AlHgAgTe3 (Cm) | r²SCAN0 | calculated smallest direct gap 1.772 eV
ordered Ga0.5Al0.5As (P2_1/m), cell parameters taken from GaAlP2 | SCAN | calculated smallest direct gap 0.454 eV
CsSbN (C2/m) | DFT (PBEsol) | density of states within about 0.4 eV of the Fermi level 0.597 states/eV per atom | highest zone-centre vibration of the computed cell 1992 cm⁻¹
Cu2Si (P4/nmm) | PET-OMat-S (machine-learned potential) | shear modulus (Hill average) 32.47 GPa | Young's modulus (Hill average) 89.59 GPa | elastic constant C11 166.5 GPa | elastic constant C12 106.2 GPa | elastic constant C13 79.00 GPa | elastic constant C33 266.2 GPa
BiNa3S4 (I-42m) | PBEsol+D3 (remark: doubtful) | hole mass (harmonic mean over directions) 1.997 m_e
CoMnSi4 (P4/mmm), cell parameters taken from MnOsSi4 | rSCAN | density of states within about 0.2 eV of the Fermi level 0.618 states/eV per atom
ordered In0.5Ga0.5Y2Sb3 (Cm) | MACE-MPA-0 (machine-learned potential) (remark: without LO-TO splitting) | highest zone-center phonon 170 cm-1
Zr2CB (Pmma) | rSCAN | formation energy -0.68 eV/atom
AlZrSr2O6 (Fm-3m) | DFT (PBEsol) (remark: without LO-TO splitting) | highest zone-center phonon 789 cm-1
MoLi3O3F3 (R3), (0001) in-plane biaxial strain of +2% | HSE06+BSE | binding energy of the lowest direct exciton 3.011 eV | energy of the lowest bright exciton 4.029 eV | refractive index at 589 nm with excitons 1.789
Hf3C2N (P-3m1) | hybrid DFT (HSE06) | density of states within about 0.2 eV of the Fermi level 0.127 states/eV per atom | shear modulus (Hill average) 204.1 GPa | Young's modulus (Hill average) 484.6 GPa | elastic constant C11 532.0 GPa | elastic constant C12 124.7 GPa | elastic constant C13 122.5 GPa
Al9WTa2 (Fmmm) | DFT (PBEsol) | elastic Debye temperature 498.5 K